Calculated properties

| crystal | system | functional | remark | result |
|---|---|---|---|---|
| the gas-phase dissociative electron attachment e⁻ + SiMe3(OAc) → SiMe3⁻ + OAc | - | ωB97M-V//ωB97X-D3(BJ) | not checked against measurements | thermochemical threshold at 0 K 4.49 eV |
| Si3N4 on the polar planes of Al0.25Ga0.75N | N atom (bonded to 2 Si at 1.64 to 1.65 Å with an angle of 137°; 3.0 Å from the defect's centre; 3.7 Å into the amorphous Si3N4 from the interface at the N face (000-1) of Al0.25Ga0.75N) at an N vacancy (charge -1; 1.8 Å into the amorphous Si3N4 from the interface at the N face (000-1) of Al0.25Ga0.75N) in a stack | HSE06 ΔSCF | atoms' shifts narrowly missed their lab check; one small model of the interface | N 1s chemical shift relative to the same atom in the absence of the defect -2.42 eV |